DFT results

At the DFT (r2SCAN) level, neutral cadmium on the tin site in Cd2SnS3 [P-3m1] (24-atom supercell, elemental reference states) shows an energy of formation of -0.7 eV.
According to DFT (r2SCAN), neutral phosphorus on the gallium site (site 1 of 4) in Ga4AsPSb2 [Pm] (32-atom supercell, elemental reference states) has an energy of formation of 2.3 eV.
At the DFT (PBEsol) level, neutral palladium on the tin site in half-Heusler HfPdSn (24-atom supercell, elemental reference states) (remark: doubtful: it includes the strain energy of another functional's geometry) shows an energy of formation of 2.1 eV.
According to LAK, neutral niobium on the aluminum site (next to 8 Al and 4 Ti) in Ti4Nb3Al9 [P4/mmm] (32-atom supercell, elemental reference states) (remark: doubtful: it includes the strain energy of another functional's geometry) has an energy of formation of -0.9 eV.
At the DFT (LDA) level, a neutral sulfur-site vacancy (site 3 of 3) in Zn4S3Se [P3m1] (32-atom supercell, elemental reference states) shows an energy of formation of 4.6 eV.
At the DFT (PBE) level, a neutral Ca-on-Mg antisite in CaMgO4 [P21/c] (24-atom cell, from the pure elements) (remark: doubtful: it includes the strain energy of another functional's geometry) shows an energy of formation of -0.1 eV.
At the DFT (PBE) level, a neutral germanium-site vacancy (site 2 of 2) in Ge3SiO8 [Immm] (36-atom supercell, elemental reference states) shows an energy of formation of 10.8 eV.
At the DFT (r2SCAN) level, a neutral indium-site vacancy (next to 6 Au, 1 Hf, 2 In and 3 Zr) in HfZr3Au6In6 [Fmm2] (32-atom supercell, elemental reference states) (remark: doubtful: it includes the strain energy of another functional's geometry) shows an energy of formation of 1.7 eV.
According to DFT (PBEsol), a neutral Ni-on-Si antisite in Ni2Si [Pnma] (24-atom cell, Ni-rich) has an energy of formation of 0.0 eV.
According to DFT (LDA), a neutral Li interstitial in MgPbSeTe [R3m] (28-atom cell, from the pure elements) (remark: doubtful: it includes the strain energy of another functional's geometry) has an energy of formation of -0.5 eV.
At the DFT (PBEsol) level, a neutral monovacancy in body-centered cubic Nb (32-atom supercell, elemental reference states) shows an energy of formation of 2.7 eV. Experiment gives Nb (Im-3m) a vacancy formation energy of 2.6 eV (monovacancy formation enthalpy, positron annihilation).
According to PBE+D3(BJ), a neutral O interstitial in SnSSe [P3m1] (24-atom cell, from the pure elements) has an energy of formation of -0.6 eV.
At the SevenNet-0 (machine-learned potential) level, a neutral gold-site vacancy in NaAuF4 [I4/mcm] (24-atom supercell, elemental reference states) shows an energy of formation of 4.3 eV.
According to optB88-vdW, a neutral sulfur-site vacancy in GeS [R3m] (32-atom supercell, S-rich conditions) (remark: doubtful: it includes the strain energy of another functional's geometry) has an energy of formation of 2.0 eV.
According to DFT (r2SCAN), a neutral nitrogen interstitial defect in hexagonal close-packed Pd (36-atom supercell, elemental reference states) (remark: doubtful: it includes the strain energy of another functional's geometry) has an energy of formation of 1.2 eV.
According to DFT (PBE), neutral niobium on the molybdenum site in MoNbN2 [P-6m2] (36-atom supercell, elemental reference states) has an energy of formation of -2.4 eV.
According to DFT (PBE), a neutral H interstitial in Pb2MoWO8 [I-4] (24-atom cell, from the pure elements) (remark: doubtful: it includes the strain energy of another functional's geometry) has an energy of formation of 1.2 eV.
At the DFT (LDA) level, a neutral sulfur-site vacancy in ZrSSe [P3m1] (27-atom supercell, elemental reference states) (remark: doubtful: it includes the strain energy of another functional's geometry) shows an energy of formation of 3.5 eV.
According to vdW-DF, a neutral nitrogen interstitial defect in fcc Ir (27-atom supercell, elemental reference states) (remark: doubtful: it includes the strain energy of another functional's geometry) has an energy of formation of 4.6 eV.
According to SevenNet-0 (machine-learned potential), a neutral oxygen-site vacancy (site 1 of 2) in LaAlO3 [I4/mcm] (40-atom supercell, elemental reference states) has an energy of formation of 7.1 eV.
At the DFT (PBEsol) level, a neutral tin-site vacancy in RbSn2AsBr2 [P-6m2] (24-atom supercell, elemental reference states) shows an energy of formation of 0.2 eV.
At the DFT (PBE) level, a neutral niobium-site vacancy (3-fold site) in TaNb2VC3 [R3m] (28-atom supercell, elemental reference states) shows an energy of formation of 3.9 eV.
According to PET-MAD-S 1.6 (machine-learned potential), a neutral Ta vacancy in TaRu3 [Pm-3m] (32-atom cell, Ta-rich) has an energy of formation of 4.5 eV.
According to DFT (PBE), neutral phosphorus on the gallium site in InGaPAs [I2_12_12_1] (32-atom supercell, elemental reference states) has an energy of formation of 2.2 eV.